First-principles data

Crystal, Space group, System, Method, Remark, Work function [eV]
orthorhombic HfGe₂, Cmcm, "(1 0 0) facet, film thickness 7.6 Å", DFT-r2SCAN, -, 4.67
HfMn4As2, P42/mnm, "(100) surface, 10.4 Å film", rev-vdW-DF2, doubtful, 4.49
monoclinic Al₈W₃, C2/m, "(1 0 0) facet, film thickness 13.4 Å", DFT-r2SCAN, -, 4.17
ZrTeS4, -, "Sb substituting for Te in a sheet, 1 in 6", DFT-HSE06, -, 6.03
rhombohedral Al₃Ni₂CoRu₂, R3m, "(112̄0) facet, film thickness 8.2 Å", DFT-r2SCAN, -, 4.84
tetragonal PdPtFe₂, P4/mmm, "(1 1 0) facet, film thickness 3.8 Å", DFT-PBEsol, -, 4.95
tetragonal ZnNi₂Mo, P4/mmm, "(1 1 0) facet, film thickness 11.1 Å", DFT-r2SCAN, -, 4.44
trigonal Zn₂AuY₃, P3̄m1, "(112̄0) facet, film thickness 7.5 Å", DFT-r2SCAN, -, 3.62
orthorhombic In₆YLa₅, Immm, "(0 1 0) facet, film thickness 7.7 Å", DFT-PBEsol, -, 3.69
hexagonal In₃Pd₂Sc₃, P6̄2m, "(101̄0) facet, film thickness 12.8 Å", DFT-r2SCAN, -, 3.62
RuRhAlSi, F-43m, "(110) surface, 6.2 Å film", vdW-DF3-opt1, -, 5.02
tetragonal Al₄Mo₂Sc, I4/mmm, "(1 0 1) facet, film thickness 16.5 Å", DFT-HSE06, -, 4.55
Ir₄LaGe₆, -, "(001) film, slab thickness of about 9 Å, indexed in the ordered cell, Ge atoms nearest the surface replaced with Sn", rev-vdW-DF2, -, 4.56
LaPdHg, P-62m, "(10-10) surface, 20.0 Å film", SCAN+rVV10, -, 3.23
Ni₃Ta, -, "(0001) film, around 13 Å in thickness", DFT (LDA), -, 5.26
trigonal Nb₂ZrCN₂, P3̄m1, "(101̄0) facet, film thickness 8.2 Å", r²SCAN+SOC, -, 4.04
tetragonal RuWTa₄, P4/mmm, "(1 1 0) facet, film thickness 9.0 Å", DFT-PBEsol, -, 4.66
tetragonal In₅Nb₂, P4/mbm, "(1 0 0) facet, film thickness 15.0 Å", r²SCAN+D3(BJ), -, 4.13
CuPdCa₃, -, "(010) film, slab thickness of about 8 Å, indexed in the ordered cell, Ca atoms nearest the surface replaced with La", HSE03, -, 2.78
Ti3WIr2, -, "(110) film, about 9 Å thick ({110} on the underlying cubic axes), with Rh for the outermost Ir", HSE03, -, 4.48
trigonal Mn₄TiZr, P3̄m1, "(101̄0) facet, film thickness 4.1 Å", LDA+SOC, -, 3.83
rhombohedral In₂Sc₂S, R3̄m, "(112̄0) facet, film thickness 7.0 Å", EV93, -, 2.94
tetragonal Cu₄AgCo, P4mm, "(1 1 0) facet, film thickness 3.7 Å", WC, -, 4.54
orthorhombic Ga₂CaSr₂Ge₂, Immm, "(0 1 0) facet, film thickness 11.6 Å", r²SCAN+SOC, -, 3.46
SnGa₂Au₂Sr, -, "(11-20) film, approx. thickness 9 Å, Cd instead of the outermost Au", DFT-r2SCAN, -, 3.70
monoclinic wolframite-type WCuO₄, -, "(0 0 1) facet, film thickness 7.5 Å", DFT-PBEsol, not the ground state, 7.43
tetragonal RuMn₄Hf₅, P4/mmm, "(1 1 0) facet, film thickness 4.4 Å", DFT-PBEsol, -, 4.03
Hf5CN4, C2/m, "(110) surface, 9.1 Å film", DFT (LDA), -, 3.33
Ti2Ni3, Cmcm, "(001) surface, 8.5 Å film", r²SCAN+rVV10, -, 4.42
cubic SnAgPd₂, Fm3̄m, "(1 1 0) facet, film thickness 4.5 Å", rev-vdW-DF2, -, 4.70
LaZn2In, Pmma, "(001) surface, 7.7 Å film", DFT (LDA), -, 3.75
YZrAs, P4/nmm, "(100) surface, 10.2 Å film", MS0, -, 3.55